Computed values

Crystal  System  Functional  Remark  Result
silicon (space group Fd-3m) substitutionally doped with cadmium to 3.9×10²⁰ atoms/cm³ (0.781 atomic percent)  periodically doped with neutral impurities, r2SCAN cell parameters from before doping  r2SCAN  -  direction-averaged linear strain of the lattice at zero stress 0.127 %; dopant-induced linear strain normalized to dopant density 3.28 Å³
Si-substituted InSb (F-43m, 3.12% Si occupancy on the Sb site, 4.5×10²⁰ cm⁻³)  periodically arranged neutral dopants, cell fixed to the undoped r2SCAN+rVV10 one  r2SCAN  not checked against measurements  direction-averaged linear strain of the lattice at zero stress -0.269 %; dopant-induced linear strain normalized to dopant density -5.96 Å³; computed bandgap variation arising from impurity-induced lattice strain alone 0.049 eV
InAlP2 (P-4m2) with 3.12% of the P sites occupied by Se (6.8×10²⁰ cm⁻³)  ordered alloy, periodically repeated neutral dopants, lattice constants fixed at the undoped r2SCAN values  r2SCAN  not checked against measurements; rough, as the carriers share unlike valleys  direction-averaged linear strain of the lattice at zero stress 0.111 %; (c − c₀)/c₀ expected on cell optimisation 0.428 %; relative linear expansion perpendicular to c expected on cell optimization -0.047 %; dopant-induced linear strain normalized to dopant density 1.64 Å³; computed bandgap variation arising from impurity-induced lattice strain alone -0.011 eV
GaSb (F-43m) with a substitutional zinc concentration of 1.1×10²¹ cm⁻³ (6.25% of the gallium sublattice)  periodically arranged neutral dopants, cell fixed to the undoped r2SCAN+rVV10 one  r2SCAN  -  direction-averaged linear strain of the lattice at zero stress -0.122 %; dopant-induced linear strain normalized to dopant density -1.11 Å³